Computed values

At the r2SCAN+rVV10 level, rutile TiO2 with 2 Mg for Ti and 2 O vacancies in 8 formula units (lowest arrangement found, stress-free, space group P1) (remark: not checked against measurements; the rutile cell is probably only metastable) shows a share of O in the valence band edge of 0.97, a share of Ti in the conduction band edge of 0.93 and a share of O in the conduction band edge of 0.07.
At the PBEsol + Boltzmann transport with a constant mean free path level, hexagonal Ti₂AlN in P6₃/mmc, hexagonal (r2SCAN structure) (remark: the same calculation in r2SCAN missed its lab check) shows an apparent carrier density from the size of the mean Hall coefficient at 295 K of 4.22 ×10²² cm⁻³ and a Hall mobility at 295 K per nm of mean free path of 1.03 cm²/(V s).
At the ωB97M-V//ωB97X-D3(BJ) level, gaseous Rh(EtCp)⁻ (quartet, anion of: (ethylcyclopentadienyl)rhodium) (remark: the doublet is spin-contaminated, so the true gap may differ much) shows an electronic energy of the doublet relative to the quartet of 0.25 eV.
At the LAK on r2SCAN geometries level, an O atom (bonded to 3 Ga at 1.85 to 1.89 Å) in a-InGaZnO₄ at a low density of 5.24 g/cm³ (defect-free, quenched sample 8) (remark: such values missed their lab check; a learned potential made the glass) shows a quadrupole coupling C_Q of ¹⁷O of 5.34 MHz.
According to r2SCAN+rVV10, an Al atom (bonded to 3 Br, and to O of the surface) of intact adsorbed AlBr3 on α-cristobalite SiO2(101) with 4.9 single silanols per nm² (coverage 0.61 per nm²) has a shortest bond length Al-Br of 2.25 Å, a longest bond length Al-Br of 2.31 Å, a bond length Al-O (to the surface) of 1.87 Å and a height above the adsorbate-free surface's top heavy atom of 1.7 Å.
At the r2SCAN+rVV10//rev-vdW-DF2 level, the reaction CH3NH2* → CH3NH* + H* on Ru(0001) (remark: not checked against measurements) shows a reaction energy (each species adsorbed separately) of -0.25 eV.
According to PBE0-D3(BJ)//ωB97X-D3(BJ), the gas-phase ion-pair formation e⁻ + IrCp(N2) → Ir(N2)⁺ + Cp⁻ + e⁻ (remark: not checked against measurements) has a thermochemical threshold energy at 0 K of 10.10 eV.
According to a collision-limit estimate on ωB97M-V//PBE0-D3(BJ), the gas-phase reaction PtMe2(tmeda) → PtMe(tmeda) + Me (tmeda: tetramethylethylenediamine) (remark: not checked against measurements) has a log10 of an upper bound on the high-pressure rate constant in s⁻¹ (200 °C) of -14.8, a log10 of an upper bound on the high-pressure rate constant in s⁻¹ (300 °C) of -8.9 and a log10 of an upper bound on the high-pressure rate constant in s⁻¹ (400 °C) of -4.7.
At the r2SCAN level, wurtzite GaN with Lu on 25% of the cation sites (stress-free, one quasi-random Ga36Lu12N48 cell, single domain) (remark: not checked against measurements) shows a piezoelectric constant e33 of 1.45 C/m², a piezoelectric constant e31 of -0.53 C/m², a piezoelectric constant e15 of -0.27 C/m² and a piezoelectric constant e31,f of a clamped film of -1.17 C/m².
At the r2SCAN+rVV10 level, wz-GaN with a cation-site La concentration of 16.7% ((0001) film at -2% biaxial strain, one quasi-random Ga40La8N48 cell) (remark: not checked against measurements) shows a lattice constant a of 3.247 Å and a lattice constant c of 5.409 Å.
At the rev-vdW-DF2 level, the reaction N2H4* + Cl* → NH2NH* + HCl* on W(110) shows a N-H distance in the transition state (breaking bond) of 1.49 Å, a H-Cl distance in the transition state (forming bond) of 1.46 Å, a magnitude of the transition state's imaginary frequency (rigid slab) of 438 cm-1, a net Bader charge on the adsorbate in the transition state of -0.61 e and a zero-point correction to the forward barrier of -0.18 eV.
At the r2SCAN-D4/SMD//B3LYP-D4 level, the formation of H₂ and GeH₂(OH)(SiH₃) from H₂O and SiH₃(GeH₃) in aqueous solution (undissociated molecules at 1 mol/L in pure water, no explicit solvent) (remark: checked against only a few measurements) shows a Gibbs energy of reaction at 25 °C of 2.9 kJ/mol.
At the r2SCAN+rVV10 level, trimethyl(pyrrolidino)silane adsorbed on amorphous Si2N2O with 1.7 NH2, 3.4 OH and 3.4 NH per nm² (coverage 0.85 per nm², intact) (remark: one small patch, and a learned potential made the glass; the surface is metastable, as it has a lower form) shows a shortest hydrogen bond (N-H···N, from the surface's H to the acceptor) of 1.98 Å, a largest change in Si-N bond length on adsorption of 0.023 Å and a largest change in C-C bond length on adsorption of 0.015 Å.
At the optB88-vdW//rev-vdW-DF2 level, AlF₂I_ads → AlF₂_ads + I_ads on aluminum-terminated Al₃Ta(110) (remark: the same calculation in rev-vdW-DF2 missed its lab check) shows an activation barrier from the adsorbed reactant of 0.59 eV and an energy of the transition state relative to the gas-phase reactant of -1.95 eV.
At the PBEsol level, the polar Pca2₁ phase of HfO₂ with 6.25 cat.% Gd and compensating vacancies on 1.56% of O sites (stress-free, one quasi-random Hf30Gd2O63 cell, uniform polarization reversal through the tetragonal structure) (remark: not checked against measurements; the tetragonal structure is distorted) shows a switching barrier of 64.3 meV per formula unit, an energy of the reversed state relative to the start, with the dopants left in place of 20.8 meV per formula unit and a spontaneous polarization (half the charge switched along c) of 49.4 μC/cm².
According to RPBE + defect scattering theory, off-center N on Re's site in Re2Al in I4/mmm (remark: not checked against measurements) has a residual resistivity in the dilute limit (averaged over directions) of 35.4 μΩ cm per at.%.
According to detailed balance with unit sticking on rev-vdW-DF2, cyclo[CH(SiCl3)CHCHCHCH] adsorbed on Sc/Si-terminated ScSi(010) (axes c < a < b) (remark: this method missed its lab check on binding energies; some starts fell apart, so it may be short-lived) has a log10 of the desorption rate constant in s⁻¹ (200 °C) of -2.5, a log10 of the desorption rate constant in s⁻¹ (300 °C) of 1.0 and a log10 of the desorption rate constant in s⁻¹ (400 °C) of 3.5.
At the B2GP-PLYP-D3(BJ)//ωB97X-D3(BJ) level, the gas-phase electron-impact dissociative ionization e + RuO₃F → RuO₂F⁺ + O + 2e (remark: not checked against measurements; the double hybrid and the other functionals disagree; a ground state's spin is unsure; spin-contaminated) shows a thermochemical threshold energy at 0 K of 15.05 eV.
According to ωB97M-V//ωB97X-D3(BJ), the gas-phase dissociation TiF4(py)⁺ (in loosely held pieces) → TiF4 + pyridine⁺ (py: pyridine) (remark: not checked against measurements) has a dissociation energy at 0 K of 0.18 eV.
According to LAK + Boltzmann transport with a constant mean free path, tetragonal BaNb₄O₆ in P4/mmm, tetragonal (r2SCAN structure) (remark: the same calculation in r2SCAN missed its lab check) has an apparent carrier density from the size of the mean Hall coefficient at 295 K of 5.14 ×10²² cm⁻³ and a Hall mobility at 295 K per nm of mean free path of 0.482 cm²/(V s).
At the HSE06-D3(BJ)//r2SCAN+rVV10 level, the reaction C2H4(g) → C2H4* (addition to dangling bonds; one C atom bonds to each site) at the two atoms of one dimer (bare Ge and bare Ge) on adsorbate-free Si(001)-(2×1) (2.36 nm² cell) (remark: not checked against measurements) shows an adsorption energy before reaction (negative if bound) of -0.84 eV and a reaction energy (from the separated reactants to the product) of -1.47 eV.
At the r2SCAN level, a Ga atom (bonded to 6 O; 3.62 Å from the defect) at interstitial H (charge -1; as H on metal; nearest metals In at 1.9 Å, In at 2.0 Å, Ga at 2.8 Å, Ga at 3.0 Å and In at 3.5 Å) in amorphous In-Ga-Zn oxide (In:Ga:Zn = 3:2:1) (remark: such values missed their lab check; a learned potential made the glass; the structure isn't a minimum in HSE06; usually not the lowest form at this charge) shows a quadrupole coupling C_Q of ⁷¹Ga of 8.2 MHz and a field-gradient asymmetry η of 0.67.
At the PBEsol level, off-center O on Ni's site in Ni2Si in Pnma (the 4c Ni site whose nearest neighbor is Si at 2.29 Å) (remark: not checked against measurements) shows a formation energy relative to that of O's most stable site (extreme Ni-rich limit, where a native defect costs no energy) of 0.27 eV, a formation energy relative to that of O's most stable site (extreme Si-rich limit, where a native defect costs no energy) of 0.06 eV and a formation energy relative to that of O's most stable site (chemical potentials midway between their two extremes) of 0.06 eV.
At the HSE06 ΔSCF on r2SCAN+rVV10 geometries level, a C atom (bonded to 2 H and 2 C; C-C 1.52 Å) of gaseous butylamine (BuNH2) (isolated molecule) shows a core-level C 1s binding energy (from the vacuum level, calibrated to one measured line) of 290.61 eV and a core-level C 1s binding-energy shift (relative to C bonded to 4 H in gaseous CH4) of -0.23 eV.
At the HSE06 level, selenium replacing silicon (Se_Si) in C40 moly disilicide (with the pure elements as reservoirs) (remark: an unsure finite-size correction; not checked against measurements) shows a formation energy with Fermi level in mid gap of 3.37 eV, a most stable charge with Fermi level in mid gap of 2 e, a formation energy with Fermi level at valence band top (charge +2) of 2.83 eV, a formation energy with Fermi level at valence band top (charge +1) of 3.10 eV and a formation energy with Fermi level at valence band top (charge 0) of 3.38 eV.
According to CCSD(T)//ωB97X-D3(BJ), the gas-phase dissociation B(iPr)Cl2 → B(iPr)Cl + Cl (remark: not checked against measurements) has a bond dissociation energy at 0 K of 5.20 eV.
According to rev-vdW-DF2, the reaction TiCpCl3(g) + 5/2 [AlI3]2(g) + 15/2 H2(g) → Al3Ti(s) + AlCp(g) + AlCl3(g) + 15 HI(g) (remark: this method missed its lab check, putting depositions too far uphill) has an electronic reaction energy of 17.06 eV, a reaction free energy with each gas at 1 bar (200 °C) of 12.17 eV, a reaction free energy with each gas at 1 bar (300 °C) of 11.28 eV and a reaction free energy with each gas at 1 bar (400 °C) of 10.41 eV.
According to HSE06 ΔSCF on r2SCAN+rVV10 geometries, a C atom (in C6H17HfN2; bonded to 3 H and C; one of 2 alike) of the adsorbed product of the step O-Hf(NEtMe)3* → O-HfH(NEtMe)2* + MeN=CHMe (earlier: Hf(NEtMe)4 binds at O-H and loses NEtMe as HNEtMe) on hydroxylated monoclinic HfO2(-111), with 2.3 terminal OH and 2.3 bridging OH per nm² (coverage 0.76 per nm²) (remark: not checked against measurements; the product may have lower forms) has a core-level C 1s binding-energy shift (relative to C bonded to 3 H and C in gaseous Hf(NEtMe)4) of -0.11 eV.
At the HSE06 level, a Si atom (bonded to 2 O at 1.60 to 1.62 Å, 1 H at 1.65 Å and 1 Si at 2.26 Å; bonded to the added H; 0.5 Å into the amorphous SiO2 from the interface) at interstitial H (charge +1; 0.2 Å into the Si from the interface) in a stack of SiO₂/Si(001) (model 2) (remark: one small model of the interface; includes a wider rearrangement of the stack; atoms move off their sites) shows an intrinsic-atomic-orbital (IAO) charge of Si (ground state) of 1.27 e.
At the HSE06+rVV10 on r2SCAN+rVV10 geometries level, one Rh atom on free-standing single-layer h-BN from which one hexagonal ring of six atoms is removed (remark: the same calculation in r2SCAN+rVV10 missed its lab check) shows a binding energy (at its deepest site, against the free atom, positive if bound) of 5.99 eV and an energy relative to an adatom on the pristine sheet (at its deepest site) of -5.04 eV.
At the CCSD(T)//ωB97X-D3(BJ) level, gaseous Me2C=CH2 (name: isobutene) shows a vertical ionization energy of 9.56 eV and an adiabatic ionization energy of 9.19 eV.
According to LC-ωPBE-D3(BJ)/SMD//B3LYP-D4, the aqueous reaction CH3C(O)OOH + H14F2Si10 (SMILES F[Si]1(F)[SiH]2[SiH2][SiH]3[SiH2][SiH]([SiH2]2)[SiH2][SiH]1[SiH2]3) → CH3COOH + H14F2OSi10 (SMILES F[Si]1(F)O[SiH]2[SiH2][SiH]3[SiH2][SiH]([SiH2]2)[SiH2][SiH]1[SiH2]3) (undissociated molecules at 1 mol/L in pure water, no explicit solvent) (remark: checked against only a few measurements) has a Gibbs energy of reaction at 25 °C of -512.7 kJ/mol.